Calculated properties

PBEsol gives K2NaBi (P63/mmc, No. 194) a C44 of 7.28 GPa, a Voigt-Reuss-Hill Poisson ratio ν_VRH of 0.233, a longitudinal sound velocity v_l (polycrystalline) of 2.767 km/s, an aggregate shear-wave velocity V_S of 1.633 km/s and a Debye temperature from elastic constants of 159.1 K. PET-OMAD-S (machine-learned potential) predicts that Al5PAs4 (R-3m, No. 166) has an average volume per atom of 17.6 Å³ per atom. PBEsol gives K3AlF6 (Fm-3m) (+1% biaxial strain in the (001) plane) an average volume per atom of 16.0 Å³ per atom. HSEsol predicts that Pd4CoIr7 (C2, No. 5) has an electronic density of states near the Fermi level (within about 0.4 eV) of 0.693 states/eV per atom, a spin polarisation of the electronic states near the Fermi level of 1.98 % and a highest spin moment of any atom of 2.422 μ_B. LAK predicts that Mn2NiSn (P4/mmm, No. 123) (remark: doubtful: it includes the strain energy of another functional's geometry) has a formation energy of -0.04 eV atom⁻¹. mBEEF predicts that Ga2Al5Sb7 (R3m, No. 160) has a calculated direct gap E_g,dir of 0.901 eV. PET-MAD-S 1.6+D3(BJ) (machine-learned potential) predicts that C26H10F4S4 (P21/c, No. 14) (pressurized to 0.5 GPa) has a lowest optical-branch frequency at the BZ center (negative for an imaginary mode) of 18.62 cm⁻¹. r²SCAN+SOC predicts that LaYCu2Si2 (P-3m1, No. 164) has an electronic density of states near the Fermi level (within about 0.2 eV) of 0.285 states/eV per atom. rMGGAC predicts that RbAuC2 (P42/mmc, No. 131) (remark: doubtful) has a hole effective mass m_h* harmonically averaged over directions of 0.774 m₀. LDA predicts that C8H9NSe (P-1) (at 0.5 GPa) has a calculated direct gap E_g,dir of 1.898 eV. HSE06 predicts that cubic double perovskite Sr2AlTaO6 has an onset of the high-absorption region (α ≥ 10/μm) of 5.972 eV, a reflectance at 589 nm of 10.65 %, a RI at 589 nm of 1.969, an extinction coefficient k at 589 nm of 0.000 and a RI at 193 nm of 2.960. AM05 gives Au2Ag6Bi (Immm, No. 71) (pressurized to 6 GPa) a calculated energy gap of 0.00 eV. PBEsol+D3(BJ) gives Au2Ga2S3Te (C2, No. 5) a hole effective mass m_h* harmonically averaged over directions of 0.460 m₀. r²SCAN predicts that GeSnSTe (I-4m2, No. 119) has a theoretical density of 5.591 g/cm³, an average nearest-neighbor distance of 2.809 Å, a lattice constant a of 5.962 Å, a c of 11.73 Å and an average distance from the Ge site to its 6 nearest neighbors of 2.969 Å. N12 gives LaIn2BiTe4 (P2/m, No. 10) a polycrystalline shear modulus in the Voigt-Reuss-Hill approximation of 15.21 GPa, an E_VRH of 38.55 GPa, a Voigt-Reuss-Hill Poisson ratio ν_VRH of 0.268, a longitudinal sound velocity v_l (polycrystalline) of 2.728 km/s, an aggregate shear-wave velocity V_S of 1.537 km/s and a Debye temperature from elastic constants of 155.5 K. r²SCAN predicts that CsNaZnS2 (C2/c) has a conduction-band effective mass of 0.28 m₀.